Simulation summary

We ran LDA on a neutral In antisite on the Al site in InAlNSb [R3m] (28-atom cell) and found that its DOS near E$_F$ (about ±0.4 eV) is 0.242 states/eV per atom.
We ran rev-vdW-DF2 on a neutral Sb-on-Te antisite (next to 3 Sb and 3 Sn) in SnBiSbTe4 [R3m] (28-atom cell) and found that its mean outward relaxation of the nearest neighbours around the defect is -0.068 angstrom and its maximum atomic displacement in the host lattice is 0.096 angstrom.
When a freestanding sheet of Sb$_2$Se$_3$ [Pnma] (1 layer) is calculated with LDA, the hole effective mass (harmonic mean over directions) is 0.584 m0.
When the (100) surface of ordered In$_{0.2}$Al$_{0.8}$P$_{0.6}$As$_{0.4}$ [Imm2] (4.0 Å film) is calculated with LDA, the ionization potential (IP) is 5.7 eV.
We ran PET-OMat-S+D3(BJ) (machine-learned potential) on Sn$_2$PtS$_2$Se$_4$ [Cm] and found that its average volume per atom is 23 Å³/atom.
When a freestanding sheet of ordered InTe$_{0.75}$S$_{0.25}$ is calculated with PBEsol (remark: doubtful: it includes the strain energy of another functional's geometry), the E$_{mix}$ (reference: InS and InTe sheets of the same type) is 7.733 meV per atom.
We ran revTPSS on ordered Sn$_{0.5}$Ge$_{0.125}$Si$_{0.375}$ [Pm] and found that its DOS near E$_F$ (about ±0.4 eV) is 0.116 states/eV per atom.
We ran MS2 on the (11$\bar{2}$0) surface of Ga$_3$PAsSb [P3m1] (8.1 Å film) and found that its electron affinity (EA) is 4.1 eV.
When Cd2Zn2SeTe3 [Pmm2] is calculated with PBE, the average volume per atom is 31 Å³/atom.
We ran PET-OMAD-S+D3(BJ) (machine-learned potential) on InSb3Te6 [Pm] and found that its enthalpy of formation is -0.2 eV per atom.
When a substitutional Sn impurity at the As site (next to 3 Se and 3 Te) in As$_3$SbSe$_3$Te$_3$ [P1] (1 in 9) is calculated with LDA (remark: doubtful: it includes the strain energy of another functional's geometry), the substitution energy E$_{sub}$ is -0.6 eV.
When Ta2NbC3 [C2/m] is calculated with PET-OMAD-S (machine-learned potential), the average volume per atom is 11 Å³/atom.
We ran MACE-MPA-0 (machine-learned potential) on BaNbS3 [P63/mmc] and found that its average volume per atom is 24 Å³/atom.
When a (100)-oriented surface of HfO6RuSr2 [I4/m] (8.4 Å thin film) is calculated with PBEsol, the γ$_{surf}$ is 1.4 J m-2.
We ran PBE on a film, in (001) orientation, of ScN (about 11 Å thick) and found that its lattice parameter a is 3.189 angstrom, its avg. NN distance r$_{NN}$ is 2.204 angstrom and its distance between the outermost atomic planes is 8.919 angstrom.
We ran PBEsol on the (100) surface of LiAg3 [I4/mmm] (6.0 Å film) and found that its workfunction is 4.1 eV.
When the (11$\bar{2}$0) surface of ZnSiCS [R3m] (4.9 Å film) is calculated with PBEsol+D3(BJ), the workfunction is 4.5 eV.
When LiGaS2 (Pna21) is measured, the band gap is 4.15 eV. We ran HSE06@PBE on LiGaS2 [R3m] and found that its calculated energy gap is 2.1 eV.
When the (100) surface of Si$_5$C$_3$Ge$_2$ [C2] (15.3 Å film) is calculated with PBEsol, the ionization potential (IP) is 4.7 eV.
When a neutral missing Se atom (site 3 of 3) in ordered MoSe$_{1.5}$Te$_{0.5}$ [P3m1] (24-atom cell, from the pure elements) is calculated with PBE+D3(BJ), the formation energy E$_f$ is 3.4 eV.
We ran PBE+D3(BJ) on a substitutional Cd impurity at the Au site in P-AuBr (under +1.2% of biaxial strain in the (001) plane, 12.5% Cd) and found that its lattice parameter a is 4.257 angstrom, its unit-cell parameter c is 12.55 angstrom, its average distance from the impurity site to the 2 nearest atoms is 2.942 angstrom and its relative change in volume per atom is 3.202 %.
We ran r2SCAN on InGaAl4As6 [P2, No. 3] and found that its lattice parameter a is 5.751 angstrom, its unit cell dimension b is 5.751 angstrom and its unit-cell parameter c is 9.063 angstrom.
We ran MACE-MPA-0 (machine-learned potential) on L10 NiPt [P4/mmm] and found that its Hill shear modulus is 84.78 GPa and its polycrystalline Young's modulus (Hill) is 225.8 GPa.
When the (11$\bar{2}$0) surface of ordered Mg$_{0.5}$Cd$_{0.5}$S$_{0.5}$Se$_{0.5}$ [P3m1] (16.7 Å film) is calculated with MACE-MPA-0 (machine-learned potential), the γ$_{surf}$ is 0.4 J m-2.
When YScNb$_2$O$_8$ [P2] is calculated with PBEsol, the calculated largest E$_g$ near the Fermi energy is 3.334 eV and the calculated energy gap between occupied and unoccupied states is 3.334 eV.
Experimentally, BaTiO3 (R3m) has a static permittivity of 500 (trigonal, 173 to 203 K, approximate, below 1e8 Hz). When rhombohedral BaTiO3 [R3m] is calculated with PBEsol (remark: doubtful), the total (electronic + ionic) dielectric constant is 62.
We ran r2SCAN on the (100) surface of LuRu2Si2 [I4/mmm] (6.2 Å film) and found that its γ$_{surf}$ is 2.4 J m-2.
We ran PET-OMAD-S (machine-learned potential) on Mg2Zn2STe3 [Cm] (remark: without LO-TO splitting) and found that its highest Γ-point phonon frequency is 340 1/cm.
We ran EAM (force field) on the (11-20) surface of NiCu2Al [R-3m] (7.8 Å film) and found that its γ$_{surf}$ is 1.6 J m-2.
We ran r2SCAN on a substitutional Bi impurity at the Te site (site 3 of 3) in ordered HfSe$_{0.5}$Te$_{1.5}$ [P3m1] (1 in 12) (remark: doubtful: it includes the strain energy of another functional's geometry) and found that its substitution energy E$_{sub}$ is 2.0 eV.
We ran PBE+D3(BJ) on BiSbSTe$_2$ [R3m] and found that its Hill shear modulus is 24.01 GPa, its polycrystalline Young's modulus (Hill) is 59.64 GPa, its elastic stiffness c11 is 85.69 GPa, its elastic stiffness c12 is 21.77 GPa and its elastic stiffness c13 is 25.29 GPa.
We ran PET-OMat-S (machine-learned potential) on CaFe$_2$PAs [I4mm] and found that its bulk modulus B$_0$ is 82 GPa.